{"formula": "Ti₄Cr₂Ge₅", "sg": "Ibam", "case": "neutral V_{Ti} defect", "xc": "DFT-r2SCAN", "change in net spin moment caused by a single vacancy [μ_B]": 0.00}